When P on C's site next to interstitial H in 4H-SiC (P63mc) (4H polytype, charge 0, Cs symmetry, local vibrational mode: the 2nd highest of 3) is calculated with r2SCAN meta-GGA, the isotope shift of the harmonic wavenumber (D in place of the defect's H) is -383.7 cm-1 and the harmonic H/D wavenumber ratio (D in place of the defect's H) is 1.358. When interstitial O next to interstitial C (Oᵢ–Cᵢ) in diamond cubic Si (Fd-3m, no. 227) (charge 0, Cs symmetry, local vibrational mode: the 2nd highest of 5) is calculated with r2SCAN meta-GGA, the isotope shift of the harmonic wavenumber (¹³C in place of ¹²C at the defect's C) is -24.6 cm-1. We ran r2SCAN meta-GGA on a native O interstitial next to interstitial H (Oᵢ–Hᵢ) in c-In₂O₃ (charge -1, C3 symmetry, local vibrational mode: the 3rd highest of 5, 2-fold degenerate) (remark: its lab check passed, but had no case like this) and found that its isotope shift of the harmonic wavenumber (¹⁸O in place of ¹⁶O at the defect's O) is -4.7 cm-1. We ran r2SCAN meta-GGA on a Ge-for-Si substitution next to an Al-for-Si substitution (Ge(Si)–Al(Si)) in alpha-quartz O₂Si (P3₂21, no. 154) (charge -1, C1 symmetry, local vibrational mode: the only one, mostly of atoms other than the defect's Al, in a phonon gap) (remark: its lab check passed, but had no case like this) and found that its isotope shift of the harmonic wavenumber (¹⁸O in place of ¹⁶O at an O 1.74 Å from the defect's Al) is -43.1 cm-1. We ran r2SCAN meta-GGA on a Sc-for-Ga substitution next to a Mg-for-Ga substitution (Sc(Ga)–Mg(Ga)) in wurtzite GaN (P6₃mc, no. 186) (charge -1, Cs symmetry, local vibrational mode: the 3rd highest of 3, in a phonon gap) (remark: its lab check passed, but had no case like this) and found that its isotope shift of the harmonic wavenumber (²⁶Mg in place of ²⁴Mg at the defect's Mg) is -5.0 cm-1. When a Ga vacancy defect next to a N-for-O substitution (v(Ga)–N(O)) in β-Ga₂O₃ (charge +4, at a 4-fold site of Ga and a 4-fold site of O, C1 but nearly Cs symmetry, local vibrational mode: the highest of 3, mainly a stretch of O-N) is calculated with r2SCAN meta-GGA (remark: its lab check passed, but had no case like this), the isotope shift of the harmonic wavenumber (¹⁵N in place of ¹⁴N at the defect's N) is -33.3 cm-1 and the isotope shift of the harmonic wavenumber (¹⁸O in place of ¹⁶O at an O 1.24 Å from the defect's N) is -17.1 cm-1. When a Sn-for-Hf substitution next to a Si-for-Hf substitution (Sn(Hf)–Si(Hf)) in monoclinic HfO₂ (P2₁/c, no. 14) (charge +1, C1 symmetry, local vibrational mode: the 3rd highest of 3, mainly a stretch of O-Si) is calculated with r2SCAN meta-GGA (remark: its lab check passed, but had no case like this; may lie within the host's longitudinal optical band), the isotope shift of the harmonic wavenumber (³⁰Si in place of ²⁸Si at the defect's Si) is -6.4 cm-1 and the isotope shift of the harmonic wavenumber (¹⁸O in place of ¹⁶O at an O 1.66 Å from the defect's Si) is -28.6 cm-1. We ran r2SCAN meta-GGA on an O-for-P substitution next to a N-for-P substitution (O(P)–N(P)) in cubic InP (F-43m, no. 216) (charge 0, Cs symmetry, local vibrational mode: the 4th highest of 6) and found that its isotope shift of the harmonic wavenumber (¹⁸O in place of ¹⁶O at the defect's O) is -20.6 cm-1. We ran r2SCAN meta-GGA on interstitial H next to a B-for-Al substitution (Hᵢ–B(Al)) in w-AlN (charge -1, Cs symmetry, local vibrational mode: the highest of 5, mainly a stretch of B-H) and found that its isotope shift of the harmonic wavenumber (D in place of the defect's H) is -661.6 cm-1, its harmonic H/D wavenumber ratio (D in place of the defect's H) is 1.376 and its isotope shift of the harmonic wavenumber (¹⁰B in place of ¹¹B at the defect's B) is 5.8 cm-1. When a Si-for-Zr substitution next to a C-for-O substitution (Si(Zr)–C(O)) in baddeleyite (O₂Zr) (charge +2, at a 3-fold site of O, C1 symmetry, local vibrational mode: the 2nd highest of 2) is calculated with r2SCAN meta-GGA (remark: its lab check passed, but had no case like this), the isotope shift of the harmonic wavenumber (¹³C in place of ¹²C at the defect's C) is -17.5 cm-1, the isotope shift of the harmonic wavenumber (³⁰Si in place of ²⁸Si at the defect's Si) is -1.4 cm-1 and the isotope shift of the harmonic wavenumber (¹⁸O in place of ¹⁶O at an O 1.42 Å from the defect's C) is -12.4 cm-1. When N on the Si site (N(Si)) in beta-N₄Si₃ (charge +2, Cs symmetry, local vibrational mode: the highest of 4) is calculated with r2SCAN meta-GGA, the isotope shift of the harmonic wavenumber (¹⁵N in place of ¹⁴N at the defect's N) is -22.9 cm-1 and the isotope shift of the harmonic wavenumber (¹⁵N in place of ¹⁴N at an N 1.35 Å from the defect's N) is -6.0 cm-1. When a N-for-O substitution next to a N-for-O substitution (N(O)–N(O)) in sapphire (Al₂O₃) (charge 0, C1 symmetry, local vibrational mode: the only one, shared by the defect's N and N) is calculated with r2SCAN meta-GGA (remark: its lab check passed, but had no case like this; may lie within the host's longitudinal optical band), the isotope shift of the harmonic wavenumber (¹⁵N in place of ¹⁴N at both of the defect's N) is -16.7 cm-1.